Computed values

At the r²SCAN level, CaY<sub>2</sub>S<sub>4</sub> [No. 63] shows a nearest neighbours (Y–S) of 2.67 Å and a nearest neighbours (Ca–S) of 2.77 Å.

At the r2SCAN+rVV10 level, Tl<sub>6</sub>TeS<sub>2</sub> [No. 157] shows a nearest neighbours (Tl–S) of 2.92 Å and a nearest neighbours (Tl–Te) of 3.16 Å.